ωB97M-V/SMD//B3LYP-D4 with 12 explicit outer waters and a learned potential's vibrations run on aqueous conversion of [Sn(NO3)2(H2O)2] (pentagonal pyramidal, singlet, ligand bound by 4 O) to [Sn(NO3)2(H2O)3] (square pyramidal, singlet, ligand bound by 2 O), balanced by liquid water; ligand, in any protonation state: nitrate (remark: not checked against measurements; unsure by about 10 kJ/mol) finished: standard free energy change ΔG° at 25 °C = 7.0 kJ mol⁻¹
r²SCAN-D4/SMD//B3LYP-D4 with no outer waters run on aqueous conversion of [Hg(C2H4NO2)2(H2O)2] (distorted octahedral, singlet, ligand bound by 2 amine N and 2 carboxyl O) to [Hg(C2H4NO2)2] (seesaw, singlet, ligand bound by 2 amine N and 2 carboxyl O), balanced by liquid water; ligand, in any protonation state: glycinate (remark: not checked against measurements) finished: standard free energy change ΔG° at 25 °C = -13.8 kJ mol⁻¹
ωB97M-V/SMD//B3LYP-D4 with 12 explicit outer waters and a learned potential's vibrations run on aqueous conversion of [Mg(C6H5O7)(OH)(H2O)2]²⁻ (octahedral, singlet, ligand bound by 1 alcohol OH and 2 carboxyl O, protonated at coordinated alcohol O) to [Mg(C6H5O7)(OH)(H2O)3]²⁻ (octahedral, singlet, ligand bound by 1 alcohol OH and 1 carboxyl O, protonated at coordinated alcohol O), balanced by liquid water; ligand, in any protonation state: citrate (remark: not checked against measurements; unsure by about 10 kJ/mol) finished: standard free energy change ΔG° at 25 °C = 16.0 kJ mol⁻¹
ωB97M-V/SMD//B3LYP-D4 with no outer waters run on aqueous conversion of [Ti(C5H7O2)2(H2O)2]²⁺ (octahedral, singlet, ligand bound by 4 carbonyl O) to [Ti(C5H7O2)(C5H8O2)(OH)(H2O)]²⁺ (octahedral, singlet, ligand bound by 4 carbonyl O, protonated at C), balanced by liquid water; ligand, in any protonation state: acetylacetonate (remark: not checked against measurements) finished: standard free energy change ΔG° at 25 °C = -6.5 kJ mol⁻¹
LC-ωPBE-D3(BJ)/SMD//B3LYP-D4 with no outer waters run on the aqueous conversion of [Ti(H3SiO4)2(OH)3(H2O)]⁻ (octahedral, singlet, ligand bound by 2 O, protonated at O ×6) to [Ti(H3SiO4)2(OH)3]⁻ (trigonal bipyramidal, singlet, ligand bound by 2 O, protonated at O ×6), balanced by liquid water; ligand, in any protonation state: silicate (remark: not checked against measurements) finished: standard free energy change ΔG° at 25 °C = -10.4 kJ mol⁻¹
r²SCAN-D4/SMD//B3LYP-D4 with no outer waters run on aqueous conversion of [Y(C6H6O7)(H2O)5]⁺ (square antiprismatic, singlet, ligand bound by 1 alcohol OH and 2 carboxyl O, protonated at carboxyl O and coordinated alcohol O) to [Y(C6H6O7)(H2O)4]⁺ (capped trigonal prismatic, singlet, ligand bound by 1 alcohol OH and 2 carboxyl O, protonated at carboxyl O and coordinated alcohol O), balanced by liquid water; ligand, in any protonation state: citrate (remark: not checked against measurements) finished: standard free energy change ΔG° at 25 °C = 14.8 kJ mol⁻¹
LC-ωPBE-D3(BJ)/SMD//B3LYP-D4 with no outer waters run on aqueous conversion of [Zr(C6H10NO4)(OH)(H2O)2] (capped octahedral, singlet, ligand bound by 2 alcohol O, 1 amine N and 1 carboxyl O) to [Zr(C6H11NO4)(OH)2] (octahedral, singlet, ligand bound by 1 alcohol O, 1 alcohol OH, 1 amine N and 1 carboxyl O, protonated at coordinated alcohol O), balanced by liquid water; ligand, in any protonation state: bicinate (remark: not checked against measurements) finished: standard free energy change ΔG° at 25 °C = -10.3 kJ mol⁻¹
ωB97M-V/SMD//B3LYP-D4 with no outer waters run on aqueous conversion of [Ga(C9H6NO)(H2O)4]²⁺ (octahedral, singlet, ligand bound by 1 phenolic O and 1 ring N) to [Ga(C9H7NO)(OH)(H2O)4]²⁺ (octahedral, singlet, ligand bound by 1 phenolic O, protonated at ring N), balanced by liquid water; ligand, in any protonation state: 8-hydroxyquinolinate (remark: not checked against measurements) finished: standard free energy change ΔG° at 25 °C = 25.2 kJ mol⁻¹
ωB97M-V/SMD//B3LYP-D4 with no outer waters run on aqueous conversion of [Zr(C4H4O6)(OH)(H2O)4]⁺ (distorted pentagonal bipyramidal, singlet, ligand bound by 1 alcohol O and 1 carboxyl O, protonated at alcohol O and carboxyl O) to [Zr(C4H4O6)(OH)(H2O)5]⁺ (dodecahedral, singlet, ligand bound by 1 alcohol O and 1 carboxyl O, protonated at alcohol O and carboxyl O), balanced by liquid water; ligand, in any protonation state: L-tartrate (remark: not checked against measurements) finished: standard free energy change ΔG° at 25 °C = 16.6 kJ mol⁻¹
PBE0-D3(BJ)/SMD//B3LYP-D4 with no outer waters run on the aqueous conversion of [NiCl(H2O)5]²⁺ (octahedral, doublet) to [NiCl(H2O)5]²⁺ (octahedral, quartet) (remark: not checked against measurements; spin-contaminated) finished: standard free energy change ΔG° at 25 °C = 12.7 kJ mol⁻¹
ωB97M-V/SMD//B3LYP-D4 with no outer waters run on aqueous conversion of [Ca(C4H5O6)(H2O)7]⁺ (square antiprismatic, singlet, ligand bound by 1 carboxyl O, protonated at alcohol O ×2 and carboxyl O) to [Ca(C4H5O6)(H2O)6]⁺ (capped trigonal prismatic, singlet, ligand bound by 1 carboxyl O, protonated at alcohol O ×2 and carboxyl O), balanced by liquid water; ligand, in any protonation state: L-tartrate (remark: not checked against measurements) finished: standard free energy change ΔG° at 25 °C = -1.6 kJ mol⁻¹
r²SCAN-D4/SMD//B3LYP-D4 with no outer waters run on aqueous conversion of [TiO(C6H5O3)(OH)3]²⁻ (distorted octahedral, singlet, ligand bound by 1 carbonyl O and 1 phenolic O) to [TiO(C6H5O3)(OH)3]²⁻ (trigonal bipyramidal, singlet, ligand bound by 1 phenolic O), ligand, in any protonation state: maltolate (remark: not checked against measurements) finished: standard free energy change ΔG° at 25 °C = 13.9 kJ mol⁻¹
r²SCAN-D4/SMD//B3LYP-D4 with no outer waters run on aqueous conversion of [CoBr2(H2O)4] (octahedral, quartet) to [CoBr2(H2O)2] (tetrahedral, quartet), mass-balanced with liquid-phase water (remark: not checked against measurements) finished: standard free energy change ΔG° at 25 °C = -2.9 kJ mol⁻¹
PBE0-D3(BJ)/SMD//B3LYP-D4 with no outer waters run on aqueous conversion of [WF(OH)3(H2O)2] (distorted octahedral, triplet) to [WOF(OH)(H2O)3] (octahedral, singlet), mass-balanced with liquid-phase water (remark: not checked against measurements) finished: standard free energy change ΔG° at 25 °C = 51.6 kJ mol⁻¹
ωB97M-V/SMD//B3LYP-D4 with 12 explicit outer waters and a learned potential's vibrations run on aqueous conversion of [Bi(C6H5O2)(H2O)7]²⁺ (dodecahedral, singlet, ligand bound by 1 phenolic O, protonated at phenolic O) to [Bi(C6H5O2)(H2O)5]²⁺ (capped trigonal prismatic, singlet, ligand bound by 1 phenolic O and 1 phenolic OH, protonated at coordinated phenolic O), balanced by liquid water; ligand, in any protonation state: catecholate (remark: not checked against measurements; unsure by about 10 kJ/mol) finished: standard free energy change ΔG° at 25 °C = 12.0 kJ mol⁻¹
ωB97M-V/SMD//B3LYP-D4 with 12 explicit outer waters and a learned potential's vibrations run on the aqueous conversion of [Hg(C6H5N3)(H2O)5]²⁺ (octahedral, singlet, ligand bound by 1 ring N, protonated at ring N) to [Hg(C6H5N3)(H2O)4]²⁺ (square pyramidal, singlet, ligand bound by 1 ring N, protonated at ring N), balanced by liquid water; ligand, in any protonation state: benzotriazole (remark: not checked against measurements; unsure by about 10 kJ/mol) finished: standard free energy change ΔG° at 25 °C = 1.0 kJ mol⁻¹